Calculated properties

Compound; System; Theory; Remark; Result
F-43m BAs host with silicon incorporated at 1.56% of the arsenic lattice positions (5.7×10²⁰ cm⁻³); periodic array of neutral dopants, at the undoped r2SCAN lattice, no spin-orbit coupling; DFT-r2SCAN; not checked against measurements; dopant scattering potential for holes (rms matrix element times cell volume, between states 0.57 Å⁻¹ apart and 0.35 eV from the band edge) 27 eV Å³
Si (Fd-3m) with Zn on 3.12% of the Si sites (1.5×10²¹ cm⁻³); periodic array of neutral dopants, at the undoped r2SCAN lattice, no spin-orbit coupling; HSE06 on r2SCAN geometries; not checked against measurements; dopant scattering potential for holes (rms matrix element times cell volume, between states 0.82 Å⁻¹ apart and 0.32 eV from the band edge) 210 eV Å³
F-43m ZnTe host with lithium incorporated at 1.56% of the zinc lattice positions (2.8×10²⁰ cm⁻³); periodic array of neutral dopants, at the undoped r2SCAN+rVV10 lattice, no spin-orbit coupling; DFT-r2SCAN; not checked against measurements; dopant scattering potential for holes (rms matrix element times cell volume, between states 0.45 Å⁻¹ apart and 0.14 eV from the band edge) 20 eV Å³
F-43m AlAs host with silicon incorporated at 3.12% of the arsenic lattice positions (6.8×10²⁰ cm⁻³); periodic array of neutral dopants, at the undoped r2SCAN lattice, no spin-orbit coupling; HSE06 on r2SCAN geometries; not checked against measurements; dopant scattering potential for holes (rms matrix element times cell volume, between states 0.55 Å⁻¹ apart and 0.17 eV from the band edge) 100 eV Å³
InAs (space group F-43m) doped with Ca to 1.1×10²¹ cm⁻³ (6.25% substitution of In); periodic array of neutral dopants, at the undoped r2SCAN+rVV10 lattice, no spin-orbit coupling; HSE06 on r2SCAN geometries; not checked against measurements; dopant scattering potential for holes (rms matrix element times cell volume, between states 0.73 Å⁻¹ apart and 0.26 eV from the band edge) 26 eV Å³
F-43m AlSb host with zinc incorporated at 1.56% of the aluminum lattice positions (2.7×10²⁰ cm⁻³); periodic array of neutral dopants, at the undoped r2SCAN+rVV10 lattice, no spin-orbit coupling; LAK on r2SCAN geometries; not checked against measurements; dopant scattering potential for holes (rms matrix element times cell volume, between states 0.44 Å⁻¹ apart and 0.16 eV from the band edge) 58 eV Å³